Computed values

Formula	System	Method	Remark	Log10 of the uptake rate on oxidised Co over that on SiO2 (250 °C)	Log10 of the uptake rate on oxidised Co over that on SiO2 (350 °C)
wurtzite CoO(0001) with 5.7 bridging OH per nm² (a model of cobalt's native oxide) versus amorphous SiO2 with 4.1 OH per nm²	initial uptake of HfCl4 after the inhibitor butanethiol (100 Pa; a layer with a one-molecule gap in each cell wherever it stays), precursor at 10 Pa	transition-state theory on HSE06-D3(BJ)//r2SCAN+rVV10 (no better than guessing on published processes)	r2SCAN+rVV10 missed its lab check on sticking probabilities; first steps on ideal surfaces, not a film's selectivity; one patch of a glass that a learned potential made; the slab has a lower form; this approach missed its lab check on selectivity; uptake on oxidised Co is rough	-6.6	-6.2